r2SCAN meta-GGA gives diffusion of iron in bulk copper (remark: this method missed its lab check) a relative stability of substitutional Fe (energy above the lowest-energy Fe state there) of 0.00 eV and a relative energy of the substitutional Fe–vacancy pair on Cu sites, referenced to the most stable Fe state there of 1.14 eV.